First-principles data

r2SCAN meta-GGA predicts that an O atom (bonded to 1 In and 3 Zn; 2.77 Å from the defect) at an O vacancy (charge 0; the missing O was bonded to 2 Ga and 3 Zn; nearest metals Zn at 1.7 Å, Ga at 1.7 Å, Ga at 2.3 Å, Zn at 2.4 Å and Zn at 2.5 Å) in a-InGaZnO4 at a low density of 5.53 g/cm³ (remark: such values missed their lab check; a learned potential made the glass) has a ¹⁷O quadrupolar coupling constant C_Q of 1.85 MHz and an EFG asymmetry parameter η of 0.80. r2SCAN on r2SCAN+rVV10 geometries gives an O atom (in O3; bonded to O, and to C of the surface; accepting an H bond from O) of reacted O3 (turned into CH3O3 (with CH3 from the slab, on Si)) on (101) face of alpha-cristobalite SiO2 with 2.4 O-bound trimethylsilyl groups and 2.4 OH groups per square nanometre (coverage 0.61 × 10¹⁴ cm⁻²) (remark: one of several forms of this termination; other products may be lower) a Q_Bader of O (ground state) of -0.56 e. PBEsol on r2SCAN+rVV10 geometries gives a vacancy of oxygen at the 180-degree domain wall on (010) in polar orthorhombic (Pca21) HfO2 (tetragonal order retained and polar layers in registry across the DW, defect charge +2, site (0.25, 0.75, 0.25) of the nonpolar reference cell, O site coordination 3, 1 defect/106 Å² of DW, DW propagation by intra-tetrahedral O displacement) (remark: not checked against measurements; a lower form on the path isn't counted; uncorrected for its images' field, which can attract the wall) a migration barrier for the domain-wall step through the defect, easier direction of 0.029 eV, a ΔE‡ of the domain-wall step through the defect, harder direction of 0.029 eV, an Ea for domain-wall motion past the defect (overall, easy direction) of 0.794 eV and a largest overall uphill energy for the domain wall to get past the defect, harder of the two directions of 0.806 eV.